Calculated properties

Cs$_6$Ta$_5$Nb(O$_2$)F$_{34}$ in P1, #1 by r2SCAN+rVV10 -> magnetization M 0.00 μB/atom
CaIn2Se4 in R-3m, temperature: 300, doping: 20 by r2SCAN with spin-orbit coupling -> conductivity effective mass at an electron concentration of 10²⁰ cm⁻³ and 300 K 0.24 m0, doping-optimized n-type power factor at 300 K for a 10 fs scattering time 1.5 μW/(cm K²), (S²σ)_max for electron doping along the highest-PF axis (CRTA, τ = 10 fs, T = 300 K) 1.6 μW/(cm K²), transport effective mass of holes for p = 10²⁰ cm⁻³ at 300 K 1.07 m0, (S²σ)_max for hole doping (CRTA, τ = 10 fs, T = 300 K) 3.4 μW/(cm K²), (S²σ)_max for hole doping along the highest-PF axis (CRTA, τ = 10 fs, T = 300 K) 5.2 μW/(cm K²)
Ti$_3$ZnC$_2$O$_2$ in P$\bar{3}$m1, #164 by r²SCAN -> mean atomic volume 11.2 Å3/atom
ilmenite-type calcium tin oxide by HSEsol -> E$_{form}$ -2.39 eV per atom
Y$_3$InSbAsTe$_2$ in R3m, #160 by r²SCAN -> mean atomic volume 30.2 Å3/atom
Zn2AsCl in I-42d, Li on Zn's site by r2SCAN+rVV10, against HSE06's band edges -> depth of the donor charge transition level from the CBM 1.27 eV, defect acceptor level above the valence band edge 1.10 eV, depth of the defect's deepest level from the nearer band edge 1.10 eV
LiBeGaAs$_2$ (201) in P$\bar{4}$m2, #115 by r²SCAN -> specific surface energy 0.68 J/m2
LuHf$_2$Pt$_3$Sn$_2$Bi in P$\bar{4}$m2, #115 by r²SCAN -> E$_{form}$ -1.08 eV per atom
Bi2Se in P-3m1 by r2SCAN+rVV10 -> crystal density 8.65 g/cm^3, ΔE vs. competing phases 13 meV atom⁻¹, crystal binding energy relative to isolated atoms 2.83 eV per atom, density of states at the Fermi energy 0.07 per eV per atom
Ca$_3$Pd$_{15}$Bi$_2$ in P4/mmm, #123 by r²SCAN -> mean atomic volume 17.1 Å3/atom
Sc$_6$NbTe$_7$I$_7$ in R32, #155 by r2SCAN+D4 (remark: the magnetic order is undecided) -> magnetization M 0.10 μB/atom
TaOsIrZn in P42/mmc by r²SCAN -> mean atomic volume 14.8 Å3/atom